Simulation summary

Calculations on an O atom (neighbours Zn at 2.02 Å (which has 4 O), In at 2.05 Å (5 O), In at 2.25 Å (5 O), In at 2.34 Å (6 O)) in amorphous InGaZnO4 (quenched structure 5, no defects, broadening of 1 eV, energy axis shifted so the ZnO peak matches experiment) with r²SCAN with a full core hole (remark: not checked against measurements; a learned potential made the glass) yield an O K-edge XANES peak height (absolute cross section, peak 1 of 4) of 1.16 Mb, an oxygen K-edge photoabsorption cross section at peak 2 of 4 of 0.81 Mb, an O K-edge NEXAFS cross section at the 3rd of 4 maxima of 0.52 Mb and an O K-edge absorption cross section at the 4th of 4 peaks of 0.44 Mb.